## Ba2MgB6O12 [R-3], O interstitial (O(i))
HSE06 hybrid DFT results
remark: further charges may be stable
(0/2+) CTL above the VBM: 0.20 eV
(0/2+) CTL below the CBM: 6.99 eV
(2-/0) CTL above the VBM: 2.80 eV
(2-/0) CTL below the CBM: 4.39 eV

## EuHg (100) [Pm-3m], terminated by half a plane of Hg, with Eu beneath
r2SCAN meta-GGA results
surface energy σ: 0.88 J/m^2

## Y3Pd5 (111) [Cmcm], Y-terminated, with Y and 2 Pd beneath
r2SCAN meta-GGA results
work function: 3.53 eV

## chalcostibite CuSbS2 [Pnma], Sb on the Cu site (Sb(Cu)), growth conditions giving the lowest defect formation energy
r2SCAN+rVV10 with HSE06 band edges results
remark: further charges may be stable
defect formation energy E^f for a mid-gap Fermi level: 2.22 eV

## As2S0.75Se2.25 [P2_1/c], random substitutional alloy
HSE06 hybrid DFT results
calculated energy band gap: 2.14 eV

## Ba2ZnSb2 [Ibam], Zn on the Ba site (Zn(Ba))
HSE06 hybrid DFT results
(2-/0) CTL above the VBM: 0.54 eV
(2-/0) CTL below the CBM: 0.26 eV

## K5AgO2S [P4/mmm], O-site N (N(O)), growth conditions giving the lowest defect formation energy
r2SCAN+rVV10 with HSE06 band edges results
defect formation energy at the valence band maximum (q = +1): 2.12 eV
defect formation energy at the valence band maximum (q = 0): 2.99 eV
defect formation energy at the valence band maximum (q = -1): 5.30 eV

## LaY3O6 [C2], La on the Y site (La(Y)), Wyckoff 4c, x = 0.24, y = 0.28, z = 0.74
r2SCAN with HSE06 band edges results
acceptor ionization energy (1-/0): 4.86 eV
(1-/0) CTL below the CBM: 0.33 eV

## Mg2HgTe3 [Cc], self-trapped hole
r2SCAN+rVV10 results
remark: no self-trapped carrier was found
self-trapping energy: 0.00 eV

## Cd4BeSe5 [I-4], Se-site Br (Br(Se)), Wyckoff 2c, x = 0, y = 0.5, z = 0.25
r2SCAN+rVV10 with HSE06 band edges results
(0/1+) CTL above the VBM: 1.95 eV
donor ionization energy (0/1+): 0.02 eV

## Sr0.969Ni0.031O [Fm-3m], random substitutional alloy
r2SCAN meta-GGA results
mean atomic volume: 17.1 Å^3/atom

## Sr2Mg3Cu2 (001) [C2/m], terminated by half a plane of Mg, with Cu beneath
r2SCAN meta-GGA results
directionally averaged tensile surface stress: 0.7 N/m